Computed values

SrThBr6 (R-3), +2% biaxial strain in the (0001) plane
functional: r²SCAN
elastic strain energy: 1.425 meV per atom
mean in-plane stress σ_∥ (positive = tensile): 0.278 GPa

cubic LaSc3S4 (Pm-3m)
functional: SevenNet-0 (machine-learned potential)
bulk modulus B_0: 96 GPa